First-principles data

Formula  Functional  Sb-C distance to the leaving ligand in the reactant [Å]  Total Wiberg-Mayer bond order to the leaving ligand  Relaxed force constant of the bond that breaks [N/m]  Bader charge on the leaving ligand in the reactant [e]  Electronic dissociation energy to unrelaxed fragments [kJ/mol]
gas-phase reaction SbMe2 → SbMe + Me  PBE0-D3(BJ)  2.160  0.97  205  -0.35  269
gas-phase reaction SbMe2(iBu) → SbMe2 + iBu  PBE0-D3(BJ)  2.169  0.93  199  -0.34  276
gas-phase reaction Sb(nPr)Cl2 → SbCl2 + nPr  PBE0-D3(BJ)  2.156  0.92  196  -0.27  271
gas-phase reaction SbEt → Sb + Et  PBE0-D3(BJ)  2.175  0.97  188  -0.31  230